First-principles data

Within PBE0-D3(BJ)//ωB97X-D3(BJ), the gas-phase abstraction reaction of Hf(CH3O)4 with CH3 to give Hf(CH3O)3(HCHO) and CH4 (remark: the same calculation in ωB97M-V missed its lab check on transition metals' reaction enthalpies) is found to have a ΔHr(T = 298 K) of -48.3 kJ mol⁻¹.
The reaction O-In(acac)2* + H2O → O-In(OH)(acac)* + Hacac (co-reactant's ligand exchange; following O-H* + In(acac)3 → O-In(acac)2* + Hacac; the grafted In is bonded to one O and one OH of the surface) on α-cristobalite SiO2(101) slab with 4.9 single Si–OH groups per square nanometer of surface (1.63 nm² cell) was studied in HSE06-D3(BJ)//r2SCAN+rVV10 (remark: not checked against measurements), where its adsorption energy E_ads of the reactant (negative = exothermic) equals -0.86 eV, its ΔE from infinitely separated reactants to infinitely separated products equals 1.35 eV, its net energy change from isolated reactants to isolated products at the most favorable site examined equals 0.88 eV, its energy of reaction with all products still adsorbed, relative to the isolated reactants equals 0.14 eV and its energy of desorption of the volatile reaction product equals 1.20 eV.